Ta2AlGaB2 in Pm | r²SCAN | crystal density 10.68 g/cm³ | average nearest-neighbor distance 2.226 angstrom | average nearest-neighbor distance around Al (CN = 9) 2.703 angstrom | average nearest-neighbor distance around Ga (CN = 9) 2.705 angstrom